Simulation summary

diamond cubic silicon, indium on a lattice site paired with carbon in an interstitial position, charge 0, spin 1/2, about Cs symmetry, nucleus: Si with 1 C at 1.80 Å, 3 Si at 2.33 to 2.48 Å and 1 In at 3.02 Å, 1.8 Å from the atom with the most spin by DD-PBE0 on HSE06 geometries (remark: sensitive to the k-mesh) → net spin on the atom (in its Voronoi cell) 0.011 electrons
m-hafnia, hafnium interstitial, charge +3, spin 1/2, about C1 symmetry, nucleus: Hf with 7 O at 2.02 to 2.38 Å and 1 Hf at 2.56 Å, part of the defect and with the most spin by DD-PBE0 on HSE06 geometries → net spin on the atom (in its Voronoi cell) 0.356 electrons
Si2N2O (Cmc21), Zn on Si's site, charge -1, spin 1/2, about C1 symmetry, nucleus: Si with 1 O at 1.62 Å and 3 N at 1.71 to 1.73 Å, 1.73 Å from the atom with the most spin, the higher in isotropic coupling's size of 2 such by r2SCAN on HSE06 geometries → net spin on the atom (in its Voronoi cell) -0.005 electrons
4H-silicon carbide, fluorine-on-carbon substitution, 4H polytype, charge 0, spin 1/2, on the quasi-cubic site of C, about Cs symmetry, nucleus: Si with 4 C at 1.89 to 1.90 Å, 2.65 Å from the atom with the most spin, mean of 2 alike by PBEsol on HSE06 geometries → net spin on the atom (in its Voronoi cell) 0.059 electrons
β-silicon nitride (P63/m), carbon-on-silicon substitution paired with a vacant nitrogen site, charge 0, spin 1/2, on the N site with 3 Si at a mean 1.73 Å, about Cs symmetry, nucleus: Si with 4 N at 1.72 to 1.78 Å, 2.83 Å from the atom with the most spin, mean of 2 alike by r2SCAN on HSE06 geometries → net spin on the atom (in its Voronoi cell) 0.012 electrons
alpha-quartz SiO2 (P3221), interstitial O, charge +1, spin 1/2, about C1 symmetry, nucleus: Si with 4 O at 1.58 to 1.77 Å, 2.65 Å from the atom with the most spin by DFT-HSE06 → net spin on the atom (in its Voronoi cell) -0.003 electrons, net s spin on the atom (in its PAW sphere) -0.002 electrons, net p spin on the atom (in its PAW sphere) -0.004 electrons, net d spin on the atom (in its PAW sphere) -0.001 electrons
HfZrO4 (Pc), Ti on Hf's site, polar orthorhombic phase, Hf and Zr in alternate (001) planes, charge +1, spin 1/2, about C1 symmetry, nucleus: Hf with 7 O at 2.02 to 2.52 Å, 4.66 Å from the atom with the most spin by DFT-HSE06 (remark: a lower, rearranged state exists) → net spin on the atom (in its Voronoi cell) 0.001 electrons, net d spin on the atom (in its PAW sphere) -0.001 electrons